[optB88-vdW//rev-vdW-DF2] adsorbed CH3CHI on Ru(0001) bearing 0.6 preadsorbed 4-isopropyltoluene (p-cymene) molecules per nm², 1.59 nm² cell, cymene: p-cymene (remark: the same calculation in rev-vdW-DF2 missed its lab check on clean surfaces): ΔE_f (vs. CH4(g), HI(g), H2(g)) = 1.94 eV
[optB88-vdW//rev-vdW-DF2] Rh adatom on the Rh(100) surface (remark: the same calculation in rev-vdW-DF2 missed its lab check): formation energy, Rh(s) reference = 0.76 eV
[HISS] O_i near the a-HfO2/a-SiO2 interface, 1.3 Å into the amorphous HfO2 from interface 1, bonded to 3 Hf at charge +1, bonded to 1 Hf + 1 Si at charge -2, Fermi level at the VBM of amorphous HfO2, against O2 molecules (remark: one site in one model; the defect moves or rebonds away from this site; not checked against measurements): defect formation energy in charge state +1 = 0.67 eV, defect formation energy in charge state 0 = 1.39 eV
[HSE06] near-interface O interstitial in the o-Hf0.5Zr0.5O2(100)/a-Al2O3 stack, 0.6 Å into the orthorhombic Hf0.5Zr0.5O2 from interface 1, bonded to 1 Al + 1 Hf + 1 O + 1 Zr at charge +2, bonded to 1 Al + 1 Hf + 1 Zr at charge -2, Fermi level at the VBM of orthorhombic Hf0.5Zr0.5O2, against O2 molecules (remark: one site in one model; not checked against measurements): defect formation energy in charge state +1 = 0.17 eV, defect formation energy in charge state 0 = 1.11 eV
[RPBE//rev-vdW-DF2] SiH3SiH2 adsorbed on Ru/Si-terminated CsCl-type RuSi(110) precovered with 3.1 PF3 per nm², 0.97 nm² cell (remark: the same calculation in rev-vdW-DF2 missed its lab check on clean surfaces; an adsorbate has partly split): formation energy (reference species: SiH4(g), H2(g)) = -0.65 eV
[RPBE//rev-vdW-DF2] Ti(CH3) adsorbed on Si/Ti-terminated Ti5Si3(0001) (remark: the same calculation in rev-vdW-DF2 missed its lab check; the program warned about an electronic state): energy of formation from Ti(s), CH4(g) and H2(g) = 0.20 eV
[HSE06] near-interface V_In in a pseudomorphic In0.5Ga0.5As/InP(001) heterostructure, 5.1 Å into the In0.5Ga0.5As from interface 1, at a site bonded to 4 As, Fermi level at the VBM of In0.5Ga0.5As, against tetragonal In (remark: one site in one model; the defect moves or rebonds away from this site; not converged with the cell's size; a hybrid's energy for a metal is a doubtful reference; not checked against measurements): defect formation energy in charge state +1 = 2.83 eV
[r²SCAN+rVV10//rev-vdW-DF2] Cu(CH3)* on Al/Cu-terminated η2-CuAl(001), Miller indices in the b < c < a setting (remark: the same calculation in rev-vdW-DF2 missed its lab check): energy of formation from Cu(s), CH4(g) and H2(g) = 0.56 eV